Formula; Symmetry; Theory; Result
Cd3Zn3Te5Se; Cm; rVV10; formation enthalpy -0.32 eV per atom
ZnCdSi2P3As; P1; r2SCAN; "density ρ 4.032 g/cm³; average nearest-neighbour interatomic distance 2.318 Å; cell length a 5.567 Å; lattice parameter b 5.596 Å; lattice constant c 6.593 Å; mean nearest-neighbour (NN) distance of zinc for a coordination number of 4 2.418 Å"
Ti4In2CO; P-3m1; r2SCAN; "e-ph resistivity at room temperature (I ∥ ab) 43.67 uOhm cm; phonon-induced electrical resistivity in the c direction at room temperature 269.8 uOhm cm; electron-phonon coupling constant λ 0.657; conduction-electron mean free path at room temperature 6.718 nm"
YAu2Mg2; I4/mmm; r2SCAN; "density ρ 8.277 g/cm³; average nearest-neighbour interatomic distance 2.829 Å; cell length a 4.090 Å; lattice constant c 12.75 Å; average nearest-neighbor distance at the 8-coordinate Mg site 2.814 Å"